second transition state in the aqueous cleavage of the B-O bond of B(OH)F-OSi(OH)3 (a cluster model of borosilicate glass) by H2PO4⁻, 3 further explicit waters, etchant at 1 mol/L, associative path; at this point: B-O breaks and H transfer / B3LYP-D4/C-PCM / B–O distance to the leaving group: 2.110 Å / magnitude of the imaginary vibrational frequency: 132 cm-1